DFT results

Crystal; Symmetry; Case; Method; Result
orthorhombic ScTaIn2As2; F222, orthorhombic; +1.5% biaxial strain in the (001) plane; PBEsol; "maximum first-shell bond length around arsenic 3.110 angstrom; relative change in the (001) interplanar spacing -0.738 %"
monoclinic In3Al3P2As4; Cm, monoclinic; +1.6% biaxial strain in the (010) plane; PBEsol; "maximum first-shell bond length around arsenic 2.652 angstrom; relative change in the (010) interplanar spacing -1.014 %"
In8N7As; Cm; +2% biaxial strain in the (100) plane; PBE; "maximum first-shell bond length around arsenic 2.596 angstrom; relative change in the (100) interplanar spacing -1.511 %"
InGaAlAs3; Pmm2; +1.5% uniaxial strain along [001]; PBEsol; maximum first-shell bond length around arsenic 2.618 angstrom
orthorhombic Ba4MgZnAs4; I222, orthorhombic; -; PBE; maximum first-shell bond length around arsenic 2.694 angstrom
orthorhombic Al3As2Sb; Imm2, orthorhombic; -1% uniaxial strain along [010]; PBEsol; "maximum first-shell bond length around arsenic 2.486 angstrom; average strain perpendicular to the loading direction 0.259 %"
orthorhombic As2O5 (arsenic(V) oxide); Fdd2, orthorhombic; +2.4% biaxial strain in the (100) plane; PBEsol; "maximum first-shell bond length around arsenic 1.782 angstrom; relative change in the (100) interplanar spacing -1.789 %"
orthorhombic In3GaSbAs3; Pmm2, orthorhombic; +1% biaxial strain in the (001) plane; r2SCAN; "maximum first-shell bond length around arsenic 2.662 angstrom; relative change in the (001) interplanar spacing -1.012 %"